Computed values

At the PBE level, TiRu2Al in Fm-3m (on the lattice of TiNi2Al) shows a bulk elastic modulus of 311 GPa.